DFT results

Cd2YSnN in P4/mmm; DFT-r2SCAN; bulk modulus: 86 GPa
SiS2 in P3_221; N12-SX; calculated band gap: 3.65 eV
LiICl2 in R-3m; DFT-r2SCAN (remark: doubtful: it relaxed to a cell whose proportions differ from the given one's by over 8%); lowest optical phonon at the zone centre (negative if imaginary): -141.0 cm⁻¹
LiMnBr4 in I-4; DFT-PBEsol; volume: 29.6 Å³ per atom